Computed values

| Crystal | Space group | Case | Method | Remark | Result |
|---|---|---|---|---|---|
| tetragonal Rh₄VMg₃ | P4/mmm | (110) facet, d_slab = 4.3 Å | PBEsol+SOC | - | work function 3.94 eV |
| MgRhGa | P31m | - | r²SCAN | - | lattice constant a 6.446 Å; lattice constant c 4.038 Å |
| rhombohedral Fe₃C | R3̄c | substitutional nitrogen on the carbon site, on 1 of 8 sublattice sites | GGA-PBEsol | - | lattice constant a 4.561 Å; lattice constant c 12.79 Å; mean distance from the doped site to its 6 nearest neighbours 1.870 Å; change in volume per atom -0.073 % |
| Zn3Al2Se6 | R3 | Sn substituting for Al (site 1 of 2), 1 in 8 | optB86b-vdW | doubtful: the moment doesn't fit the electron count, so bands are partly filled on this k-mesh | net spin moment of the cell 0.786 μB; largest spin moment on one atom 0.147 μB |
| orthorhombic AgF₂ | Immm | - | rev-vdW-DF2 | - | density of states within about 0.4 eV of the Fermi level 0.618 states/eV per atom |
| orthorhombic AlGaNAs | Pmn2₁ | - | GGA-PBEsol | - | lattice constant a 3.474 Å; lattice constant b 7.339 Å; lattice constant c 4.856 Å; density 4.979 g/cm³; mean distance to the nearest neighbour 2.054 Å; shortest distance between two atoms 1.921 Å |
| monoclinic Al₃InP₂Sb₂ | Cm | - | r²SCAN | - | hole mass (harmonic mean over directions) 0.235 m_e; shear modulus (Hill average) 36.26 GPa; Young's modulus (Hill average) 91.63 GPa; Poisson's ratio (Hill average) 0.264; Vickers hardness (empirical estimate) 5.475 GPa; longitudinal speed of sound in a polycrystal 5.318 km/s |
| triclinic Sn₂Pb₅S₇ | P1̄ | (001) facet, d_slab = 9.2 Å | GGA-PBEsol | - | electron affinity 4.03 eV |
| monoclinic TaSc₂B₂ | C2/c | - | r²SCAN | - | energy of formation -0.27 eV per atom |
| cubic CuNaRb₂F₆ | Fm3̄m | substitutional silver on the copper site, on 1 of 4 sublattice sites | HSE | - | theoretical widest gap near the Fermi level 4.797 eV; theoretical gap between filled and empty levels 3.067 eV; net spin moment of the cell 4 μB; largest spin moment on one atom 1.210 μB |
| rhombohedral Al₂Zn₂Pd₃ | R3̄m | (0001) facet, d_slab = 13.6 Å | GGA-PBEsol | - | density of states within about 0.2 eV of the Fermi level 0.346 states/eV per atom |
| BeHg4Se3S2 | Imm2 | - | r²SCAN | - | volume 25.4 Å³ per atom |
| orthorhombic Ca₂SrTe₃ | Immm | (001) facet, d_slab = 6.8 Å | HSE12+SOC | - | theoretical smallest direct gap 1.634 eV |
| hexagonal V₂Nb | P6₃/mmc | substitutional manganese on the vanadium site (6-fold site), on 1 of 24 sublattice sites | GGA-PBEsol | - | substitution energy -0.65 eV |
| orthorhombic Bi₈PbInAl₂Sr₄ | Pmm2 | - | HSE | - | theoretical band gap 0.00 eV |
| wurtz-stannite AgCd2GaSe4 | Pmn21 | - | DFT-LDA | doubtful: it includes the strain energy of another functional's geometry | energy of formation -0.42 eV per atom |
| tetragonal AuYO | P4/nmm | (100) facet, d_slab = 7.6 Å | HSE | - | electron affinity 3.12 eV |
| W₂Ca₃N₆ | - | (101)-cut slab, ≈8-Å-thick layer with the outermost N substituted by As, indices in the ordered crystal's lattice basis | HSE | - | theoretical smallest direct gap 1.242 eV |
| EuZnSbF | - | (100) film, about 8 Å thick, with P for the outermost Sb | HSE | - | theoretical band gap 1.23 eV |
| SrMg2Ag9 | R-3m | neutral Sr vacancy, 48-atom cell, from the pure elements | PET-MAD-S 1.6 (machine-learned potential) | - | defect formation energy 2.83 eV |
| monoclinic GaIn₅As₂Sb₄ | Cm | substitutional titanium on the indium site (site 2 of 5), on 1 of 15 sublattice sites | AM05 | doubtful: it includes the strain energy of another functional's geometry | substitution energy 0.73 eV |
| RbCaH2F | P4/mmm | Mg substituting for Ca, 1 in 6 | r²SCAN | - | substitution energy 1.02 eV |
| tetragonal CrNb₄Si₃ | I4/mcm | (101) facet, d_slab = 4.4 Å | r²SCAN | - | density of states within about 0.2 eV of the Fermi level 0.688 states/eV per atom |
| hexagonal Au₄SrBa | P6/mmm | (112̄0) facet, d_slab = 4.8 Å | TASK | - | ionization potential 3.73 eV |